Within MACE-MPA-0 (machine-learned potential), wurtzite CdSe in No. 186 ([0001] axis strained by +3%, remaining dimensions unchanged) is found to have a min. optical phonon freq. at Γ (imag. as negative) of 37.63 cm⁻¹.
MoHfN2 in No. 164 was studied in RPBE, where its min. optical phonon freq. at Γ (imag. as negative) equals 139.3 cm⁻¹.
Within DFT-r2SCAN, RbCaF3 in Pm-3m is found to have a min. optical phonon freq. at Γ (imag. as negative) of 65.71 cm⁻¹.
Within DFT-PBEsol, HfZrN2 in P4/mmm (-3% biaxial strain in the (001) plane) is found to have a min. optical phonon freq. at Γ (imag. as negative) of 183.1 cm⁻¹.
TaSi3Ge4 in P-43m was studied in GFN1-xTB (tight binding), where its min. optical phonon freq. at Γ (imag. as negative) equals 42.79 cm⁻¹.
Within PET-MAD-S 1.6 (machine-learned potential), SnSiGe2 in P-4m2 (+3.6% uniaxial strain along [001]) is found to have a min. optical phonon freq. at Γ (imag. as negative) of 49.15 cm⁻¹.
ε-GaTe in P-6m2 was studied in PET-OMat-S+D3(BJ) (machine-learned potential), where its min. optical phonon freq. at Γ (imag. as negative) equals 20.92 cm⁻¹.
NbO in No. 221 ((001) biaxial strain, ε∥ = +2%, ε⊥ = 0) was studied in DFT-PBEsol, where its min. optical phonon freq. at Γ (imag. as negative) equals 140.0 cm⁻¹.
Ti2ZrSrBa2O9 in No. 65 was studied in MACE-MPA-0 (machine-learned potential), where its min. optical phonon freq. at Γ (imag. as negative) equals -270.4 cm⁻¹.
WN in P63/mmc was studied in DFT-PBE, where its min. optical phonon freq. at Γ (imag. as negative) equals 76.17 cm⁻¹.
Within DFT (LDA), AlGaIn2O6 in No. 187 is found to have a min. optical phonon freq. at Γ (imag. as negative) of 89.40 cm⁻¹.
Within DFT-PBEsol, Al4SbAs3 in P-43m is found to have a min. optical phonon freq. at Γ (imag. as negative) of 77.66 cm⁻¹.
Within DFT-r2SCAN, AlAs ((001) biaxial strain, ε∥ = -3%, ε⊥ = 0) is found to have a min. optical phonon freq. at Γ (imag. as negative) of 382.3 cm⁻¹.
AlYO3 in No. 167 ([0001] axis strained by -3.6%, remaining dimensions unchanged) was studied in PET-OMat-S (machine-learned potential), where its min. optical phonon freq. at Γ (imag. as negative) equals 87.48 cm⁻¹.
Within GFN1-xTB (tight binding), Ge3Si5 in No. 38 (+1% (100) biaxial strain) is found to have a min. optical phonon freq. at Γ (imag. as negative) of 68.04 cm⁻¹.
An atomically thin sheet of Ga2TeSe (-1% uniaxial strain along the shortest lattice vector) was studied in DFT-PBE, where its min. optical phonon freq. at Γ (imag. as negative) equals 47.54 cm⁻¹.